DFT results

(Ca, Ta) co-doped anatase TiO₂ (1 Ca_Ti + 2 Ta_Ti in 16 f.u.), most stable configuration found, fully relaxed cell, P1 symmetry / r²SCAN+rVV10 (remark: not checked against measurements) / mean bond length of Ti 1.948 Å / shortest bond of Ti 1.814 Å / effective coordination number of Ti 5.8 / largest displacement of Ti from its ideal site 0.17 Å / mean bond length of Ca 2.180 Å / shortest bond of Ca 2.111 Å
anatase TiO2 with 2 Dy for Ti and 1 O vacancy in 12 formula units, lowest arrangement found, stress-free, space group P1 / r²SCAN+rVV10 (remark: not checked against measurements; the anatase cell is partly reconstructed) / mean bond length of Ti 1.914 Å / effective coordination number of Ti 5.1 / mean bond length of Dy 2.295 Å / effective coordination number of Dy 6.8